DFT results

crystal; case; theory; shortest bond from adsorbate N to surface W [Å]; shortest bond from adsorbate C to surface W [Å]; largest change in C-N bond length on adsorption [Å]; largest change in C-C bond length on adsorption [Å]; largest change in C-H bond length on adsorption [Å]
imidazole adsorbed on bare W(110); coverage 0.88 per nm², intact; r2SCAN+rVV10; 2.13; 2.15; 0.150; 0.096; 0.017